Calculated properties

| crystal | symmetry | theory | remark | result |
|---|---|---|---|---|
| Pnma NiSi(001) on P42/mnm ZnF2(100) | - | r2SCAN+rVV10 | this method failed a lab check: work of separation | ideal work of separation 1.27 J/m^2 |
| P-3m1 MgCl2(0001) on P-6m2 InSe(0001), fit 2 | - | r2SCAN+rVV10 | - | ideal work of separation 0.175 J/m^2; minimum atom–atom distance between film and substrate 3.54 Å; potential step due to the interface dipole -0.0388 eV |
| BeAl2O4(100) (Pnma)/SrBi2Ta2O9(110) (Cmc21) junction | - | r2SCAN+rVV10 | - | ideal work of separation 1.99 J/m^2; minimum atom–atom distance between film and substrate 1.75 Å; potential step due to the interface dipole 0.216 eV |
| Nb2O5(111) (C2/c) covered by CaF2(111) (Fm-3m) | - | r2SCAN+rVV10 with HSE06 band edges | - | hole barrier from CaF2 into Nb2O5 -2.00 eV; electron barrier from Nb2O5 into CaF2 3.39 eV |
| CuAlTe2(110) (I-42d) covered by CaSe(100) (Fm-3m), coincidence cell 2 | - | r2SCAN+rVV10 with HSE06 band edges | - | hole barrier from CaSe into CuAlTe2 -1.33 eV; electron barrier from CuAlTe2 into CaSe -0.599 eV |
| R-3m Bi(01-12) on Pmc21 AlGaN2(100) [wurtzite (11-20)] | - | r2SCAN+rVV10 | this method failed a lab check: work of separation | ideal work of separation 0.563 J/m^2 |
| MgF2(100) (P42/mnm) covered by TiO2(100) (P42/mnm), coincidence cell 2 | - | r2SCAN+rVV10 with HSE06 band edges | - | hole barrier from TiO2 into MgF2 2.84 eV; electron barrier from MgF2 into TiO2 -3.42 eV |
| Ar(100) (Fm-3m) covered by NaF(100) (Fm-3m) | - | r2SCAN+rVV10 with HSE06 band edges | - | hole barrier from NaF into Ar 2.63 eV; electron barrier from Ar into NaF 1.05 eV |
| V2AlC(0001) (P63/mmc)/BN(0001) (P63/mmc) junction, coincidence cell 2 | - | r2SCAN+rVV10 | - | minimum atom–atom distance between film and substrate 2.13 Å; potential step due to the interface dipole 1.84 eV |
| W(110) on N-ended Ta2N(0001) (ε-Fe2N structure) | - | r2SCAN+rVV10 | - | ideal work of separation 4.11 J/m^2; work of adhesion (limited to the metal's work of cohesion) 4.11 J/m^2; wetting angle θ 87.1 deg; interface spacing 1.36 Å |
| Al(110) (Fm-3m)/CaI2(0001) (P-3m1) | - | r2SCAN+rVV10 with HSE06 band edges | this method failed a lab check: a barrier's change between two metals on one substrate | n-type Schottky barrier height 1.29 eV; p-type Schottky barrier height 2.99 eV |
| P-3m1 SnS2(0001) on P-3m1 HfS2(0001), fit 2 | - | r2SCAN+rVV10 with HSE06 band edges | - | hole barrier from SnS2 into HfS2 -0.516 eV; electron barrier from HfS2 into SnS2 -0.0792 eV |
| LiF(100) (Fm-3m)/Bi2Al4O9(001) (Pbam) junction | - | r2SCAN+rVV10 | - | ideal work of separation 0.243 J/m^2; minimum atom–atom distance between film and substrate 2.07 Å; potential step due to the interface dipole 0.204 eV |
| RuAl(110) on AlF3(01−12) (rhombohedral trifluoride structure) | - | r2SCAN+rVV10 | - | interface spacing 2.15 Å |
| ZnCdOS | Pca21, no. 29 | DFT-HSE06 | - | calculated energy band gap 2.11 eV |
| LiBr(110) (Fm-3m) covered by CaF2(110) (Fm-3m), coincidence cell 2 | - | r2SCAN+rVV10 with HSE06 band edges | - | hole barrier from CaF2 into LiBr -4.67 eV; electron barrier from LiBr into CaF2 -1.31 eV |
| TaIr3(110) (Pm-3m)/ZnS(110) (F-43m) junction | - | r2SCAN+rVV10 | this method failed a lab check: work of separation | ideal work of separation 2.51 J/m^2 |
| SrO(100) (Fm-3m) covered by BiVO4(010) (C2/c) | - | r2SCAN+rVV10 with HSE06 band edges | - | hole barrier from BiVO4 into SrO 0.0172 eV; electron barrier from SrO into BiVO4 -1.62 eV |
| ReTa | Pm-3m, no. 221 | DFT-r2SCAN | - | magnetic moment 0.00 μB per atom |
| MoP(0001) (P-6m2)/AlN(11-20) (P63mc) junction, coincidence cell 2 | - | r2SCAN+rVV10 | - | minimum atom–atom distance between film and substrate 2.23 Å; potential step due to the interface dipole 0.468 eV |
| Si(110) (Fd-3m) covered by CuBr(110) (F-43m) | - | r2SCAN+rVV10 with HSE06 band edges | - | hole barrier from CuBr into Si -0.777 eV; electron barrier from Si into CuBr 0.294 eV |
| Nb2AlC(0001) (P63/mmc)/GaN(11-20) (P63mc), coincidence cell 4 | - | r2SCAN+rVV10 with HSE06 band edges | this method failed a lab check: a barrier's change between two metals on one substrate | n-type Schottky barrier height 0.770 eV; p-type Schottky barrier height 2.43 eV |
| C2/c BiVO4(010) on P21/c TaON(100) | - | r2SCAN+rVV10 | - | ideal work of separation 1.82 J/m^2; minimum atom–atom distance between film and substrate 2.14 Å; potential step due to the interface dipole -0.442 eV |
| MgS/MgSe0.75S0.25 heterostructure, (110) orientation, at the in-plane lattice constant of GaAs | - | HSE06+SOC | - | electron barrier from MgS into MgSe0.75S0.25 -0.0985 eV; hole barrier from MgS into MgSe0.75S0.25 -0.863 eV; calculated band gap of MgS 4.53 eV; calculated band gap of MgSe0.75S0.25 3.57 eV |
| GaRu2Lu | Fm-3m, no. 225 | DFT-r2SCAN | - | modulus of elasticity in shear 59 GPa; elastic modulus (E) 160 GPa |
| NaCl(100) (Fm-3m)/NaInS2(10-14) (R-3m) junction | - | r2SCAN+rVV10 | - | ideal work of separation 0.595 J/m^2; minimum atom–atom distance between film and substrate 2.78 Å; potential step due to the interface dipole -0.425 eV |
| K2Te(111) (Fm-3m)/Ba5Nb4O15(0001) (P-3m1) junction | - | r2SCAN+rVV10 | - | ideal work of separation 0.872 J/m^2; minimum atom–atom distance between film and substrate 2.74 Å; potential step due to the interface dipole 0.687 eV |
| P63mc CdBr2(0001) [4H polytype] on P-6m2 InSe(0001) | - | r2SCAN+rVV10 | - | ideal work of separation 0.229 J/m^2; minimum atom–atom distance between film and substrate 3.91 Å; potential step due to the interface dipole -0.0867 eV |
| CdSe(000-1) covered by ErAs | - | r2SCAN with HSE06 band edges | this method failed a lab check: a barrier's change between two contacts on one III–V crystal; this method failed a lab check: a barrier's change between two nitrides or other such compounds on Si or Ge; 4f levels left out | n-type Schottky barrier height -0.191 eV; p-type Schottky barrier height 1.61 eV |
| Ni3N(0001) (P6322)/AlSb(111)B (F-43m) junction, coincidence cell 2 | - | r2SCAN+rVV10 | this method failed a lab check: work of separation | ideal work of separation 2.97 J/m^2 |
| ordered CuGa0.5Al0.5O2 | P2/m, no. 10 | DFT-r2SCAN | - | volume 10.4 Å^3/atom |
| Zn2SnO4 (zinc orthostannate) | P4122, no. 91 | DFT-r2SCAN | - | heat of formation -1.73 eV per atom |